Computed values

Within r²SCAN, hexagonal TiAl₃C₃ (P6₃/mmc) is found to have a compression modulus of 193 GPa.
orthorhombic EuAg (Pnma) was studied in r²SCAN, where its compression modulus equals 36 GPa.
Within r²SCAN, RhPd4Al5 (P4/mmm) is found to have a compression modulus of 179 GPa.
orthorhombic Sr₂CrO₄Cl (Pbcm) was studied in r²SCAN+U, where its compression modulus equals 54 GPa.
rhombohedral Mg₂Rh₃In₂ (R3̄m) was studied in r²SCAN, where its compression modulus equals 113 GPa.
orthorhombic Sc₄Hf₂Zr (Immm) was studied in r²SCAN, where its compression modulus equals 73 GPa.
Sr3InTi2O9 (P-3m1) was studied in r²SCAN, where its compression modulus equals 157 GPa.
Within r²SCAN, tetragonal TaNb₂W₅ (I4/mmm) is found to have a compression modulus of 267 GPa.
monoclinic Ag₄S₂F₃ (C2/c) was studied in r²SCAN, where its compression modulus equals 65 GPa.
Within r²SCAN, orthorhombic Nb₅B₆ (Cmmm) is found to have a compression modulus of 280 GPa.
Within r²SCAN, tetragonal CrNi₄ (I4/m) is found to have a compression modulus of 200 GPa.
Within r²SCAN, Rh2Al9 (P21/c) is found to have a compression modulus of 115 GPa.
Within r²SCAN+rVV10, triclinic C₂₄H₂₂Br₆N₄O₂Pt (P1̄) is found to have a compression modulus of 16 GPa.
Within r²SCAN, monoclinic HfTiNi₂ (P2₁/m) is found to have a compression modulus of 163 GPa.
Within r²SCAN, La4Co2Zn3 (P2/m) is found to have a compression modulus of 49 GPa.
tetragonal TbZn₁₂ (I4/mmm) was studied in r²SCAN, where its compression modulus equals 96 GPa.
monoclinic Ba₃Zn₂Al₄ (C2/m) was studied in r²SCAN, where its compression modulus equals 36 GPa.
Within r²SCAN, hexagonal W₂Mn₃Fe (P6₃/mmc) is found to have a compression modulus of 178 GPa.
cubic La₇Mg (Fm3̄m) was studied in r²SCAN, where its compression modulus equals 26 GPa.
Within r²SCAN, Ti3GeN (Cmcm) is found to have a compression modulus of 180 GPa.
BaBi2Te4 (Cmcm) was studied in r²SCAN+rVV10, where its compression modulus equals 41 GPa.
hexagonal Zr₆NiSn₂H₁₀ (P6̄2c) was studied in r²SCAN, where its compression modulus equals 128 GPa.
Within r²SCAN, trigonal ZnPtTeO₆ (P3̄1c) is found to have a compression modulus of 150 GPa.
rhombohedral Ag (R3̄m) was studied in r²SCAN, where its compression modulus equals 104 GPa. Experiment gives Ag (Fm-3m) a bulk modulus of 101 GPa.